Computed values

r2SCAN+rVV10 gives the reaction Ca-O + H2 → Ca-H + H-O of one molecule with one Ca-O bond in non-crystalline CaMgSi2O6 (at one 2.31 Å bond picked for a low transition state, with the attacked Ca bonded to 6 O, and the leaving O to 1 Si and 2 Ca at angles of 108° and 132° to the bond, before the molecule comes) (remark: a learned potential made the glass) a net charge on the attacked Ca by Bader partitioning of 1.66 e and a QTAIM charge of the leaving O atom of -1.56 e.